Simulation summary

cubic PbHfO3 in Pm-3m | SevenNet-l3i5 (machine-learned potential) | energy relative to the Imma structure 23.73 meV/atom
magnesium aluminum oxide spinel in Fd-3m | DFT-r2SCAN (remark: doubtful: it includes the strain energy of another functional's geometry) | energy relative to the Imma structure -37.62 meV/atom
CsCl-type TaW | DFT-PBEsol (remark: doubtful: it includes the strain energy of another functional's geometry) | energy relative to the Imma structure 3.58 meV/atom
rhombohedral lanthanum aluminum oxide in R-3c | LDA (VWN) (remark: doubtful: it includes the strain energy of another functional's geometry) | energy relative to the Imma structure -0.04 meV/atom